When Sc9Co3Ga4 [Pm-3m] is calculated with r²SCAN, the atomic volume is 18.4 Å3/atom.
When LaNb3O9 [Pnma] is calculated with r²SCAN, the K0 is 179 GPa.
When Cs3Bi7O9Te3 [P6_3] is calculated with r²SCAN, the atomic volume is 29.6 Å3/atom.
We ran r²SCAN on Ca3AuSi4 [P-6] and found that its heat of formation is -0.49 eV per atom.
We ran r²SCAN on NaPd3Si2 [Imma] and found that its atomic volume is 16.4 Å3/atom.
We ran r2SCAN+rVV10 on AgCd30CmTe24S8 [Cm] and found that its heat of formation is -0.58 eV per atom.
We ran r²SCAN on a neutral oxygen-site vacancy in ScInO3 [Ibca] (O-rich) and found that its ΔEf is 4.82 eV.
We ran r2SCAN+rVV10 on Ru2Ir3Sb5Te5 [Pc] and found that its heat of formation is -0.42 eV per atom.